| compound | space group | system | theory | remark | result |
|---|---|---|---|---|---|
| Nb3N2 (niobium nitride) | R-3c | (10-11) face, 6.5 Å thin film | r2SCAN meta-GGA | - | density of states within about 0.2 eV of the Fermi level 0.562 states/eV per atom |
| Hf2NbC3 | I4/mmm | (001) surface, 13.6 Å film | DFT (PBEsol) | - | density of states within about 0.2 eV of the Fermi level 0.203 states/eV per atom |
| NbCuSe2 (niobium copper selenide) | P63mc | (11-20) face, 7.0 Å thin film | DFT (PBEsol) | - | density of states within about 0.2 eV of the Fermi level 0.282 states/eV per atom |
| TiNb | - | (110) film, about 14 Å thick, with Fe for the outermost Nb | DFT-LDA | - | density of states within about 0.2 eV of the Fermi level 1.655 states/eV per atom; spin polarisation near the Fermi level -5.85 %; largest spin moment on one atom 0.878 μB |
| intermetallic Rh8Sn(001) slab | I4/mmm | 3.8 Å thin film | HSEsol | doubtful: the k-mesh, or the interpolation on it, may be too coarse | density of states within about 0.2 eV of the Fermi level 0.989 states/eV per atom |
| intermetallic IrCu3(100) slab | P4/nmm | 5.4 Å thin film | SG4 | - | density of states within about 0.2 eV of the Fermi level 0.802 states/eV per atom |
| BaVS3 | - | (110) film, about 11 Å thick | DFT (PBEsol) | - | density of states within about 0.2 eV of the Fermi level 0.645 states/eV per atom; spin polarisation near the Fermi level 69.31 %; largest spin moment on one atom 0.663 μB |
| Ca2O2Cl3(010) slab | C2/m | 4.0 Å thin film | HSE06 hybrid DFT | - | density of states within about 0.2 eV of the Fermi level 0.755 states/eV per atom |
| intermetallic MnFe3Co | - | thin film exposing the (010) face, thickness: approx. 8 Å, indexing: ordered cell, substitution: Ni for outermost Mn | r2SCAN meta-GGA | - | density of states within about 0.2 eV of the Fermi level 0.700 states/eV per atom; spin polarisation near the Fermi level -60.95 %; largest spin moment on one atom 3.341 μB |
| Sc2PdAu | P4/mmm | (110) surface, 9.4 Å film | HSE06 hybrid DFT | doubtful | density of states within about 0.2 eV of the Fermi level 0.600 states/eV per atom |
| Co4AgSe8 (cobalt silver selenide) | F-43m | (001) face, 10.0 Å thin film | DFT (PBEsol) | - | density of states within about 0.2 eV of the Fermi level 0.669 states/eV per atom |
| AgNbSe3 (silver niobium selenide) | Cmcm | (100) face, 5.2 Å thin film | GAM | - | density of states within about 0.2 eV of the Fermi level 0.584 states/eV per atom |
| PtAuAgZn | P4mm | (110) surface, 4.1 Å film | HSE06 hybrid DFT | doubtful | density of states within about 0.2 eV of the Fermi level 0.416 states/eV per atom |
| intermetallic Pt5Au | P4/mmm | - | r²SCAN+SOC | - | density of states within about 0.2 eV of the Fermi level 1.269 states/eV per atom |
| Ca2AlSi (calcium aluminum silicide) | Amm2 | (010) face, 19.9 Å thin film | HSE06 hybrid DFT | - | density of states within about 0.2 eV of the Fermi level 0.270 states/eV per atom |
| intermetallic Ag2CuIn4(100) slab | C2/m | 11.9 Å thin film | DFT (PBEsol) | - | density of states within about 0.2 eV of the Fermi level 0.367 states/eV per atom |